First-principles data

At the LAK on r2SCAN geometries level, a Zn atom (bonded to 4 O and 1 H; to 4 O without the defect; 1.94 Å from the defect) at an O vacancy holding one H (charge -1; as H on metal; the missing O was bonded to 1 In, 2 Ga and 1 Zn; nearest metals Zn at 1.6 Å, In at 2.0 Å, Ga at 2.3 Å, In at 3.2 Å and Ga at 3.4 Å) in amorphous InGaZnO4 of low density (5.24 g/cm³) (remark: such values missed their lab check; a learned potential made the glass; it may ionize in a larger cell; metals trap two of the electrons, and in HSE06 such forms are almost never as stable as charge +1) shows a nuclear quadrupole coupling constant C_Q of ⁶⁷Zn of 39.7 MHz.